## the reaction AlI* → Al* + I* on Mo(110)
harmonic transition-state theory on optB88-vdW//rev-vdW-DF2 results
remark: the same calculation in rev-vdW-DF2 missed its lab check on barriers
log10(k1/s⁻¹), forward step, T = 200 °C: 12.1
log10(k1/s⁻¹), forward step, T = 300 °C: 12.1
log10(k1/s⁻¹), forward step, T = 400 °C: 12.1
log10 of the reverse rate constant in s⁻¹ at 300 °C, per site at unit coverages: 8.1
log10 of the reaction probability per gas-surface collision at 300 °C: 0.0

## the reaction cyclo[C(CHC)CHCCHCHCH]* → cyclo[C(CHC)CCCHCHCH]* + H* on Ru(10-11)
harmonic transition-state theory on r²SCAN+rVV10//rev-vdW-DF2 results
remark: the same calculation in rev-vdW-DF2 missed its lab check on barriers
log10(k1/s⁻¹), forward step, T = 200 °C: 7.5
log10(k1/s⁻¹), forward step, T = 300 °C: 8.5
log10(k1/s⁻¹), forward step, T = 400 °C: 9.3
log10 of the reverse rate constant in s⁻¹ at 300 °C, per site at unit coverages: 5.2